Calculated properties

wurtzite MgO with 2 Be for Mg in 16 formula units, single SQS, zero stress, space group P2/m by r2SCAN+rVV10 (remark: not checked against measurements; the wurtzite cell's phonons weren't tested) => mean bond length of Mg 2.021 Å, effective coordination number of Mg 4.8, mean bond length of Be 1.714 Å, effective coordination number of Be 3.8
wurtzite MgO, unstressed P63/mmc structure by r2SCAN+rVV10 (remark: not checked against measurements; the wurtzite cell's phonons weren't tested) => mean bond length of Mg 2.032 Å, effective coordination number of Mg 4.9
rutile TiO2 with 1 Mg for Ti and 1 O vacancy in 8 formula units, lowest arrangement found, (110) film at -2% biaxial strain, space group Cm by r2SCAN+rVV10 (remark: not checked against measurements; for one orientation of the dopants) => mean bond length of Mg 1.957 Å, shortest bond of Mg 1.928 Å, effective coordination number of Mg 4.9, largest displacement of Mg from its ideal site 0.12 Å, mean bond length of Ti 1.911 Å, shortest bond of Ti 1.730 Å
(11-20)-oriented 180° domain wall in MgTe with the wurtzite structure, armchair inversion domain boundary, -3% biaxial strain perpendicular to the c axis by r2SCAN+rVV10 => mean bond length of Mg (inside a domain) 2.759 Å, mean bond length of Mg (at the wall) 2.753 Å, mean bond length of Mg (at the moving wall's transition state) 2.744 Å
rutile TiO<sub>2</sub> with 1 Mg_Ti and 1 V_O per 8-f.u. cell, lowest-energy configuration found, (101) film coherently strained to SnO<sub>2</sub>, space group P1 by r2SCAN+rVV10 (remark: not checked against measurements; for one orientation of the dopants) => mean bond length of Mg 2.021 Å, shortest bond of Mg 1.966 Å, effective coordination number of Mg 4.9, largest displacement of Mg from its ideal site 0.18 Å, mean bond length of Ti 1.933 Å, shortest bond of Ti 1.722 Å
rocksalt MgO with 1 Mg replaced by Be in a supercell of 16 formula units, monoclinic Cm structure, constrained to the NbN lattice in the (001) film plane by r2SCAN+rVV10 (remark: not checked against measurements) => mean bond length of Mg 2.116 Å, shortest bond of Mg 1.985 Å, effective coordination number of Mg 5.5, largest displacement of Mg from its ideal site 0.14 Å, mean bond length of Be 1.646 Å, shortest bond of Be 1.637 Å
rock-salt MgO with 1 Ca for Mg in 16 formula units, stress-free, space group Im-3m by r2SCAN+rVV10 (remark: not checked against measurements) => mean bond length of Mg 2.108 Å, shortest bond of Mg 2.013 Å, effective coordination number of Mg 6, largest displacement of Mg from its ideal site 0.03 Å, mean bond length of Ca 2.219 Å, shortest bond of Ca 2.219 Å